| Compound | Symmetry | Case | Method | Remark | Result |
|---|---|---|---|---|---|
| orthorhombic InAlSc4N6 | #65 | - | r2SCAN meta-GGA | doubtful | hole mass (harmonic mean over directions) 0.509 m_e |
| monoclinic SnSSe | #12 | atomically thin sheet, 2L | PBE+D3(BJ) | - | hole mass (harmonic mean over directions) 0.398 m_e |
| triclinic Cu2AgNaBa2O4 | #2 | - | AM05 | doubtful | hole mass (harmonic mean over directions) 1.954 m_e |
| orthorhombic SrTe2O6 | #63 | - | r2SCAN+D4 | - | hole mass (harmonic mean over directions) 2.233 m_e |
| α-zirconium nitride bromide | - | atomically thin sheet, 3L | PBE+D3(BJ) | - | hole mass (harmonic mean over directions) 0.493 m_e |
| orthorhombic Ge2NI | #31 | - | rev-vdW-DF2 | - | hole mass (harmonic mean over directions) 0.437 m_e |
| rhombohedral Sn2NiPtHf2 | #160 | - | r2SCAN meta-GGA | - | hole mass (harmonic mean over directions) 0.492 m_e |
| hexagonal BN (boron nitride) | #187 | atomically thin sheet, number of layers: 1 | non-SCC DFTB+LJ (tight binding) | - | hole mass (harmonic mean over directions) 0.641 m_e |
| orthorhombic GaTeCl | #58 | - | r2SCAN+D3(BJ) | - | hole mass (harmonic mean over directions) 0.368 m_e |
| monoclinic NbTaY6O14 | #12 | - | r2SCAN meta-GGA | - | hole mass (harmonic mean over directions) 1.786 m_e |
| triclinic Zn2Cd5Mg3S6Se4 | #1 | - | TASK | - | hole mass (harmonic mean over directions) 0.745 m_e |
| orthorhombic SnZr2Sr2BaO9 | #65 | - | DFT (PBEsol) | doubtful | hole mass (harmonic mean over directions) 1.166 m_e |
| monoclinic Zn2Ge2As3P | #5 | - | r2SCAN meta-GGA | - | hole mass (harmonic mean over directions) 0.136 m_e; energy of mixing from ZnGeAs2 and ZnGeP2 in the I-42d structure 3.402 meV/atom |
| rhombohedral Tl2O (thallium(I) oxide) | #166 | atomically thin sheet, 4L | PBE+D3(BJ) | doubtful | hole mass (harmonic mean over directions) 2.758 m_e |
| monoclinic Cd6Mg2S3Se5 | #8 | - | DFT (PBE) | - | hole mass (harmonic mean over directions) 0.344 m_e |
| orthorhombic GeSnSi2O8 | #47 | - | DFT-LDA | - | hole mass (harmonic mean over directions) 1.462 m_e; energy of mixing from GeSi3O8 and GeSn3O8 in the Pmmm structure 114.4 meV/atom |